First-principles data

crystal & case & method & remark & result \\
\hline
amorphous oxide of Ga and Zn in the atomic ratio 2:1 & O atom (bonded to 2 Ga and 1 Zn at 1.84 to 1.97 Å), non-defective cell, melt-quench realization 5 & HSE06 on r2SCAN geometries & such values missed their lab check; a learned potential made the glass & nuclear quadrupole coupling constant C_Q of ¹⁷O 5.51 MHz \\
amorphous In-Ga-Zn oxide (In:Ga:Zn = 3:2:1) & O atom (bonded to 3 In and 1 Zn at 2.08 to 2.24 Å), defect-free, quenched sample 4 & HSE06 on r2SCAN geometries & such values missed their lab check; a learned potential made the glass & nuclear quadrupole coupling constant C_Q of ¹⁷O 3.54 MHz \\
amorphous oxide of In and Ga in the atomic ratio 1:5 & O atom (bonded to 1 In and 2 Ga at 1.89 to 2.10 Å), non-defective cell, melt-quench realization 4 & r²SCAN & such values missed their lab check; a learned potential made the glass & nuclear quadrupole coupling constant C_Q of ¹⁷O 6.13 MHz; electric field gradient asymmetry parameter 0.36 \\
amorphous oxide of In and Zn in the atomic ratio 5:1 & O atom (bonded to 3 In and 1 Zn; 3.93 Å from the defect) at an O vacancy holding one H (charge +1; as H on metal; the missing O was bonded to 4 In; nearest metals In at 2.0 Å, In at 2.4 Å, In at 2.4 Å, In at 2.9 Å and In at 3.4 Å) & HSE06 on r2SCAN geometries & such values missed their lab check; a learned potential made the glass & nuclear quadrupole coupling constant C_Q of ¹⁷O -1.81 MHz \\